Compound	Space group	Functional	N(EF) including spin-orbit coupling [per eV per atom]
Pt3Cu3Ga2	Pmmm	r2SCAN meta-GGA	0.23
Sn3GaBa2	Cm, No. 8	r2SCAN meta-GGA	0.43
BiHf2Sc2Sb	I4mm, No. 107	r2SCAN meta-GGA	0.93
Am3Ba4O10	I4/mmm, No. 139	r2SCAN meta-GGA	0.29
LaMgInBi3	P21/m	r2SCAN+rVV10	0.29
RhCdBi2O6	R3, No. 146	r2SCAN meta-GGA	0.22
AgMoHf2	P4/mmm, No. 123	r2SCAN meta-GGA	0.74
Pt5Pd5Y2	Pmmm, No. 47	r2SCAN meta-GGA	0.76
Sn6Au3La2	I4mm, No. 107	r2SCAN meta-GGA	0.43
SnZnAuZr	Pmmm, No. 47	r2SCAN meta-GGA	0.32
Lu2Eu3Sb3O14	R-3m, No. 166	r2SCAN meta-GGA	0.66
Ba2SnTeSe5	Cmc21	r2SCAN+rVV10	0.12